compound & space group & system & method & remark & result & expt. \\
\hline
monoclinic Ga₂Ge₂O₇ & C2/m & - & r2SCAN meta-GGA & - & mean atomic volume 11.2 Å^3/atom & - \\
Cu3Au-type Ni₃In & - & scandium at the nickel position (ScNi), 1 in 24 & PBEsol+DMFT & - & maximum long-time d-shell magnetic moment in the paramagnetic phase 0.268 Bohr magnetons; largest instantaneous d-electron local moment 1.020 Bohr magnetons & - \\
PdFeCl4 & I-4 & - & B3PW91 & - & maximum spin magnetic moment on a single atom 3.561 Bohr magnetons & - \\
trigonal HfPtGe & P31m & neutral hydrogen in an interstitial position (Hᵢ), 27-atom cell, from the pure elements & HSE06 hybrid DFT & doubtful: it includes the strain energy of another functional's geometry & E_form 0.51 eV & - \\
Zr2Ta2WC5 & Cm & Hf substituting for Zr (site 2 of 2), 1 in 6 & r2SCAN meta-GGA & - & substitution energy -0.12 eV & - \\
V5Se3S & Cm & - & GGA-PBEsol & - & mean atomic volume 14.9 Å^3/atom & - \\
trigonal Sr₆Sn₂O & P3̄m1 & - & GGA-PBEsol & - & calculated band-gap energy 0.00 eV & - \\
triclinic TaVSn₂Se₈ & P1̄ & - & r²SCAN+D3(BJ) & - & mean atomic volume 24.4 Å^3/atom & - \\
tetragonal MgSc₂Co & P4/mmm & - & HISS & - & magnetic moment per atom 0.27 Bohr magnetons per atom & - \\
trigonal LaAl₂C₂ & P3̄m1 & neutral carbon self-interstitial (Cᵢ), 30-atom cell, from the pure elements & MS-PBEl & doubtful: it includes the strain energy of another functional's geometry & E_form 2.39 eV & - \\
MgBe2S3 & Cc & (010) surface, 16.4 Å film & GGA-PBEsol & - & ionisation energy 6.12 eV & - \\
tetragonal Ti₆RuFe & I4/mmm & - & GGA-PBEsol & - & frequency of the lowest Γ-point optical mode (negative values denote imaginary frequencies) 159.5 1/cm & - \\
tetragonal CaCo₂Sn₂ & I4/mmm & (101) slab, 7.8 Å film & BEEF-vdW & - & electronic DOS in a window of about ±0.2 eV centered on the Fermi energy 0.725 states/eV per atom & - \\
monoclinic Ba₂Zn₄Si₃GeO₁₄ & Pm & - & r2SCAN meta-GGA & - & ΔHf -2.56 eV atom⁻¹ & - \\
α-PbO2-type GeO2 & Pbcn & Ta substituting for Ge, 12.5% Ta & HSE06 hybrid DFT & - & calculated largest spacing between adjacent energy levels near the Fermi level 3.786 eV; calculated HOMO-LUMO gap 0.000 eV & undoped GeO2 (rutile, P42/mnm): band gap 4.6 eV \\
orthorhombic Mg₂Au₃Ag₃ & Immm & (100) slab, 9.6 Å film & mBEEF & doubtful & electronic DOS in a window of about ±0.2 eV centered on the Fermi energy 0.316 states/eV per atom & - \\
tetragonal Sr₄IrAu & P4/mmm & (101) slab, 12.7 Å film & r2SCAN meta-GGA & - & calculated band-gap energy 0.00 eV & - \\
trigonal InSnVBr₆ & P312 & - & r2SCAN meta-GGA & - & calculated largest spacing between adjacent energy levels near the Fermi level 1.486 eV; calculated HOMO-LUMO gap 0.114 eV & - \\
Mg3MoO6 & R3 & - & HSE12 & - & calculated largest spacing between adjacent energy levels near the Fermi level 4.283 eV; calculated HOMO-LUMO gap 4.283 eV & - \\
Au8Sn & I4/mmm & (001) surface, 4.1 Å film & HSE12 & doubtful: it includes the strain energy of another functional's geometry & specific surface energy 0.93 J/m² & - \\
orthorhombic NbW₂ & Cmmm & (100) slab, 4.8 Å film & GGA-PBEsol & - & electronic DOS in a window of about ±0.2 eV centered on the Fermi energy 1.143 states/eV per atom & - \\
trigonal Ti₃MoRh₂ & P3̄m1 & (101̄0) slab, 7.5 Å film & PET-OMat-S (machine-learned potential) & - & specific surface energy 2.34 J/m² & - \\
wolframite InTaO4 & P2/c & Zn substituting for In, 12.5% Zn & DFT-LDA & doubtful: the moment doesn't fit the electron count, so bands are partly filled on this k-mesh & net magnetic moment of the simulation cell (spin only) 0.803 Bohr magnetons; maximum spin magnetic moment on a single atom 0.075 Bohr magnetons & - \\
tetragonal RhPdCu₆ & P4/mmm & neutral palladium monovacancy (VPd), 32-atom cell, from the pure elements & HSE06 hybrid DFT & doubtful: it includes the strain energy of another functional's geometry & E_form 1.75 eV & - \\